Calculated properties

We ran r2SCAN meta-GGA on RuZn3 in Pm-3m, No. 221 (remark: metallic, and in good metals electrons carry most of the heat) and found that its B/G is 2.33, its longitudinal wave velocity is 5.21 km s⁻¹, its transverse acoustic velocity is 2.72 km s⁻¹, its mean sound speed is 3.05 km s⁻¹, its TD is 382 K and its amorphous limit of the lattice thermal conductivity is 1.1 W/(m K).
We ran r2SCAN meta-GGA on CaCuZn in Pnma, No. 62 and found that its ρλ product along the least favorable axis is 17.8 ×10⁻¹⁶ Ω m².